First-principles data

Within GGA-PBEsol, Ti2SnO6 in P-31m, no. 162 is found to have a CBM effective mass of 0.77 m_e.
Within LDA, Hf2ZrS4Se2 in P3m1, no. 156 is found to have a CBM effective mass of 0.54 m_e.
Within LDA, KHBr2 in I4/mcm, no. 140 is found to have a CBM effective mass of 0.31 m_e.
CsAlSe2 in Ama2, no. 40 was studied in GGA-PBEsol, where its CBM effective mass equals 0.31 m_e.
Within GGA-PBEsol, ScGaSb2S6 in Pm, no. 6 (remark: doubtful) is found to have a CBM effective mass of 0.48 m_e.
Ba2SrMoO6 in Fm-3m, no. 225 was studied in TASK, where its CBM effective mass equals 0.99 m_e.
Within HSE06, SrTa2S5O in Cm is found to have a CBM effective mass of 0.93 m_e.
AlSiS3 in P-31m, no. 162 was studied in HISS, where its CBM effective mass equals 0.42 m_e.